cubic Sr3AlO (No. 221), in the Sr3InO lattice by HSE06 -> lowest optical phonon at the zone centre (negative if imaginary) 85.05 cm⁻¹
orthorhombic Li2AgPSe2S2 (No. 42) by PBEsol -> hole mass (harmonic mean over directions) 0.981 m_e, shear modulus (Hill average) 12.04 GPa, Young's modulus (Hill average) 32.73 GPa, highest zone-centre vibration of the computed cell 492.1 cm⁻¹, energy of mixing from Li2AgPS4 and Li2AgPSe4 in the I-42m structure 4.633 meV/atom, Poisson's ratio (Hill average) 0.359
tetragonal aluminum phosphide (AlP) (No. 136), +1.5% isotropic strain within the (100) plane by r2SCAN+D3(BJ)-ATM -> lowest optical phonon at the zone centre (negative if imaginary) 53.16 cm⁻¹, mean electronic relative permittivity 7.160, long-wavelength refractive index (mean over directions) 2.676; vs experiment: unstrained AlP (F-43m): electronic permittivity 7.5 (300 K), refractive index 2.97 (at the band-gap photon energy)
L21 TaNi2Al, in the TaNi2Ga lattice by PBEsol -> mean distance to the nearest neighbour 2.557 Å, mean distance from the Al site to its 8 nearest neighbours 2.557 Å